When a TiCd(0 0 1) slab (P4/nmm) is calculated with GGA-PBEsol, the WF is 4.2 eV. We ran Ziman's formula (on r²SCAN's electron-phonon coupling, with PBEsol's spin-orbit correction) on NaHf3Te6 (P-3m1) and found that its phonon-limited TCR at room temperature (r2SCAN, including any SOC correction) is 0.340 % per K.